Task: estimate the r2SCAN+rVV10 result for PdSe2 (space group C2/c).
Answer: B0 59 GPa